When Sb on Si's site next to interstitial C in diamond cubic Si (Fd-3m) (charge +1) is calculated with r2SCAN meta-GGA (remark: such values missed their lab check; one k-point can split like atoms by about 0.3 eV; the frozen core may make Si's shifts 10 to 20% too large), the initial-state Si 2p binding-energy shift from the perfect crystal (one atom 1.2 Å from the defect's centre) is 0.67 eV, the initial-state Si 2p binding-energy shift from the perfect crystal (one atom 2.1 Å from the defect's centre) is 0.81 eV, the initial-state Si 2p binding-energy shift from the perfect crystal (mean over 2 atoms 3.0 Å from the defect's centre) is 0.12 eV, the initial-state Si 2p binding-energy shift from the perfect crystal (mean over 2 atoms 3.5 Å from the defect's centre) is 0.23 eV, the initial-state Si 2p binding-energy shift from the perfect crystal (mean over 2 atoms 3.6 Å from the defect's centre) is 0.62 eV and the initial-state Si 2p binding-energy shift from the perfect crystal (one atom 3.7 Å from the defect's centre) is 0.31 eV.